First-principles data

α-quartz silicon(IV) oxide (P3221), complex of Ga at the Si position and Mg at the Si position, in its lowest form at each charge / r²SCAN (remark: the pair may not be bound; depends on the cell's size; its two charges lie on unlike sites or axes; not checked against measurements) / pressure coefficient of the energy separation from the VBM up to the (-1/-2) level: -27 meV/GPa / pressure coefficient of EC − ε(-1/-2): 120 meV/GPa